Task: estimate the r2SCAN meta-GGA result for ZnAg<sub>2</sub>GeSe<sub>4</sub> [#82] (at 300 K).
Answer: phonon thermal conductivity along the a axis 0.60 W/mK, lattice thermal conductivity along the b axis 0.60 W/mK and lattice thermal conductivity along the c axis 0.49 W/mK

Task: estimate the r2SCAN meta-GGA result for Na3Li3Sc2F12 [Ia-3d] (at 300 K).
Answer: phonon thermal conductivity 1.5 W/mK, monoisotopic lattice thermal conductivity 1.5 W/mK, lattice thermal conductivity κ<sub>L</sub> for 100 nm grains 1.4 W/mK, thermal diffusivity due to phonons 0.51 mm²/s, constant-volume heat capacity 2.84 MJ/(m³ K) and heat-capacity-weighted mean anharmonic linewidth relative to frequency (%) 7.6